Calculated properties

Q: What does r2SCAN+rVV10 give for AuSnAsTe (R3m)?
A: The magnetization M is 0.0 μB/atom.

Q: What does r2SCAN+rVV10 give for Ga2AlGe3As3O18 (P4_2nm)?
A: The magnetization M is 0.0 μB/atom.

Task: estimate the r2SCAN result for Mn3Si (I-4).
Answer: magnetization M 0.0 μB/atom

Task: estimate the HSE06 result for MnSn2O5 (Cmcm).
Answer: magnetization M 0.0 μB/atom